Calculated properties

With r²SCAN+rVV10, we obtain for SiC$_{0.695}$ glass (density 2.474 g/cm³) (remark: a learned potential made the glass) a Cahill-Watson-Pohl minimum thermal conductivity at T = 300 K of 1.4 W m⁻¹ K⁻¹, a glass-limit thermal conductivity from Cahill's formula for T ≫ Θ$_D$ of 1.9 W m⁻¹ K⁻¹, a longitudinal speed of sound of 8.91 km s⁻¹ and a transverse acoustic velocity of 5.64 km s⁻¹.
Calculations on Al$_{32.6}$Mg$_{9.2}$O$_{58.2}$ glass with r²SCAN+rVV10 (remark: a learned potential made the glass) yield a Cahill-Watson-Pohl minimum thermal conductivity at T = 300 K of 1.4 W m⁻¹ K⁻¹, a glass-limit thermal conductivity from Cahill's formula for T ≫ Θ$_D$ of 1.8 W m⁻¹ K⁻¹, a longitudinal speed of sound of 7.81 km s⁻¹ and a transverse acoustic velocity of 4.29 km s⁻¹.